Simulation summary

amorphous InGaZnO₄ generated with a cooling rate of 270 K/ps, O atom (bonded to 1 In and 2 Ga; 3.12 Å from the defect) at interstitial H (charge -1; as a hydroxyl; nearest metals In at 2.5 Å, In at 2.5 Å, In at 2.8 Å, Zn at 2.8 Å and In at 3.0 Å)
functional: DFT (r2SCAN)
remark: not checked against measurements; a learned potential made the glass; metals trap two of the electrons, and in HSE06 such forms are almost never as stable as charge +1; without the cell's charged background, about 0.2 eV higher per unit of positive charge; with the core hole its sign may differ
initial-state O 1s core-level binding energy shift relative to the O average in the defect-free film: 0.42 eV
O 1s binding energy shift in the initial-state approximation, relative to the same atom without the defect: 0.00 eV

baddeleyite-type hafnium oxide, Ba on the Hf site, net spin 1 μB at charge -1 and 0 μB at charge -2
functional: hybrid DFT (HSE06)
remark: one charge is never the lowest (negative U)
(-/2-) charge transition level above the VBM: 1.54 eV
(-/2-) charge transition level below the CBM: 4.18 eV